Calculated properties

We ran WC on Al2Ga2N2AsSb (Pmm2) (remark: doubtful: it includes the strain energy of another functional's geometry) and found that its mixing energy relative to Al4N2AsSb and Ga4N2AsSb in the Pmm2 structure is -53.39 meV atom⁻¹.